Simulation summary

| compound | space group | system | method | remark | work function [eV] | measured |
|---|---|---|---|---|---|---|
| WMoSi4 (0 0 1) | I41/amd | 3.9 Å thick layer | PBEsol | - | 4.49 | - |
| HfTiTaN3 (11-20) | P3m1 | 4.6 Å thick layer | r²SCAN | - | 3.65 | - |
| ThCr2Si2-type BaCo2As2 | I4/mmm | (101) surface, 11.4 Å film | LDA | - | 3.94 | - |
| TiMo2 (0 1 0) | Fmmm | 6.9 Å thick layer | r2SCAN+rVV10 | - | 4.79 | - |
| WS2 | - | Br substituting for S in a sheet, 1 in 24 | PBE | doubtful | 4.02 | - |
| TaW2Mo3 | Cmm2 | (010) surface, 9.0 Å film | vdW-DF-cx | - | 4.41 | - |
| γ-TiCu (0 0 1) | - | 11.8 Å thick layer | PBEsol | - | 4.20 | - |
| MnCoAl2 | - | (110)-cut slab, ~8 Å thick | r²SCAN | doubtful | 4.70 | - |
| WC-type NbN | P-6m2 | (11-20) surface, 8.8 Å film | PBE | - | 3.63 | NbN (phase not stated): work function = 3.92 eV |
| TaNbN2 (11-20) | P-6m2 | 8.8 Å thick layer | r²SCAN | - | 4.38 | - |
| ZrSnS2Se2 | P2/m | free-standing 2D crystal, 1L nanosheet | LDA | - | 6.26 | - |
| hcp metallic lead (0001) | - | 11.7 Å thick layer | LDA | - | 4.00 | Pb (Fm-3m): work function = 4 eV (photoelectric) |
| NiAs (nickel arsenide) | - | (11-20)-cut slab, thickness ~7 Å, Co replacing the outermost Ni atoms | revPBE | - | 4.85 | - |
| AuCuSn2 (0 0 1) | Pnnm | 4.3 Å thick layer | LDA | - | 4.56 | - |
| Hf2TaS2Se4 | Cm | free-standing 2D crystal, 1L nanosheet | r2SCAN+rVV10 | - | 5.09 | - |
| Mo | Im-3m | (001) surface, 9.5 Å film | LDA | - | 4.17 | work function = 4.53 eV (bcc, single crystal, (001) face) |
| TiSeTe | R3m | sheet, 5 layers | PBE+D3(BJ) | - | 5.26 | - |
| orthorhombic NiGe | Pnma | (001) surface, 8.5 Å film | LDA | - | 4.76 | - |
| V2RhCoGe2 | Pmn21 | (100) surface, 7.4 Å film | vdW-DF-cx | - | 4.74 | - |
| L10 NiPd (1 1 0) | P4/mmm | 3.8 Å thick layer | PBEsol | - | 5.14 | - |
| full-Heusler FeCo2In (1 1 0) | - | 8.3 Å thick layer | PBEsol | - | 4.63 | - |
| TaTiRu2 (1 1 0) | P4/mmm | 4.3 Å thick layer | PBEsol | - | 4.40 | - |
| Ti4C3N (11-20) | R-3m | 4.5 Å thick layer | r²SCAN | - | 3.90 | - |
| IrRhAl2 (1 1 0) | P4/mmm | 4.2 Å thick layer | r²SCAN | - | 4.95 | - |
| Ru2IrCo (1 0 0) | I4/mmm | 5.6 Å thick layer | PBE | - | 4.98 | - |
| TiSnSe | P3m1 | (11-20) surface, 8.4 Å film | PBE | - | 4.35 | - |
| PdNiSi2 | - | (010)-cut slab, thickness t ≈ 11 Å (ordered-cell indices) | PBEsol | - | 4.77 | - |
| TiSi | Cmmm | (010) surface, 6.3 Å film | PBE | - | 3.57 | - |
| B2 WMo (1 1 0) | Pm-3m | 11.1 Å thick layer | PBEsol | - | 4.72 | - |
| MnCo3 (1 1 0) | P4/mmm | 5.9 Å thick layer | PBEsol | - | 4.86 | - |
| Nb2CN (0 1 0) | Pmmn | 8.8 Å thick layer | PBE | - | 3.31 | - |
| rutile VO2 | P42/mnm | (001) surface, 7.1 Å film | PBE | - | 4.80 | VO2 (P21/c): work function = 4.81 eV |